Computed values

At the r²SCAN level, PuNaO3 [No. 62] shows a calculated smallest valence-to-conduction band separation at the same k-point of 0.63 eV.
According to r²SCAN, Pd4NaSi4 [No. 97] has a net magnetic moment μ of 0.00 μB per atom.
At the PBE0 level, Sr2Si3O8 [No. 14] shows a calculated smallest valence-to-conduction band separation at the same k-point of 6.89 eV, a density of 3.35 g cm⁻³ and an energy relative to competing phases of 42 meV/atom.
According to GGA-PBEsol, Ba2Sc8Ir5Al3 [I4/mmm] has a shear modulus μ of 19 GPa and a modulus of elasticity in tension of 48 GPa.
According to r²SCAN, the (20-1) surface of LiMo3B8 [C2/m] has a WF of 4.37 eV.
According to r²SCAN, SnCoW2 [No. 139] has a density of 13.37 g cm⁻³, an energy relative to competing phases of 174 meV/atom, a cohesion energy of 5.81 eV atom⁻¹ and an electronic DOS g(EF) of 0.45 per eV per atom.
According to HSE, CuZn2InSe4 [I-42m] has a calculated bandgap energy of 1.44 eV.
According to r²SCAN, AuWTa2 [No. 131] has a net magnetic moment μ of 0.00 μB per atom.
According to r2SCAN+rVV10, Bi2BaTe4 [No. 62] has a shear modulus μ of 17 GPa and a modulus of elasticity in tension of 45 GPa.
According to r²SCAN, AlCrB4 [No. 191] has a density of 4.10 g cm⁻³, an energy relative to competing phases of 64 meV/atom, a cohesion energy of 5.47 eV atom⁻¹ and an electronic DOS g(EF) of 0.29 per eV per atom.
According to r²SCAN, CrMgN2 [No. 15] has an enthalpy of formation of -0.75 eV atom⁻¹.
At the HSE level, Ca2Si5N8 [No. 9] shows a net magnetic moment μ of 0.00 μB per atom.
According to r²SCAN, Al4Ga2MnTa [No. 123] has an enthalpy of formation of -0.25 eV atom⁻¹.
At the HSE level, SiC53 [No. 216] shows a V/N of 5.7 Å3/atom.
At the GGA-PBEsol level, ReTa3 [No. 225] shows a net magnetic moment μ of 0.00 μB per atom.
According to r2SCAN+rVV10, Al26Pt9Li12Si(0001) surface [No. 164] has a surface energy σ of 1.14 J m⁻².
At the r²SCAN level, CuPdFe2(1 1 0) surface [No. 99] shows a WF of 4.58 eV.
According to r²SCAN, Sn2GeO6 [No. 136] has a compression modulus of 220 GPa.
At the r²SCAN level, interstitial carbon in Heusler TiFe2Si shows an interstitial carbon binding energy of -3.77 eV, a ΔV on adding one C atom of 11.8 Å³ and a difference in total cell magnetic moment (with minus without one interstitial C atom) of 2 Bohr magnetons.
According to HSE, HfCa2O4 [No. 61] has an enthalpy of formation of -3.30 eV atom⁻¹.
At the r²SCAN level, a neutral tantalum monovacancy in alpha-pentatantalum trisilicide shows a net magnetic moment of the vacancy supercell relative to the pristine supercell of 0.00 Bohr magnetons.
According to r2SCAN+rVV10, Mo3Sb6As [No. 139] has a density of 8.49 g cm⁻³, an energy relative to competing phases of 66 meV/atom, a cohesion energy of 3.80 eV atom⁻¹ and an electronic DOS g(EF) of 0.84 per eV per atom.
At the GGA-PBEsol level, Al7Ru5Y(0 0 1) surface [No. 44] shows a surface energy σ of 1.81 J m⁻².
At the r²SCAN level, Bi2Sc4O [No. 139] shows a net magnetic moment μ of 0.00 μB per atom.